Computed values

Within DFT (PBEsol), the (11-20) surface of BaYPt2P2 [P-3m1] (4.1 Å film) is found to have a WF of 3.39 eV.

Within DFT (r2SCAN), the (010) surface of Ge2Si2C [Cm] (3.6 Å film) is found to have an electron affinity (EA) of 4.19 eV.

Within HISS, Pt2CuAl [#123] is found to have a density of states within about 0.4 eV of the Fermi energy of 0.172 states/eV per atom.

In2Te5(II) [C2/c] was studied in rVV10, where its average layer-to-layer distance equals 6.760 Å.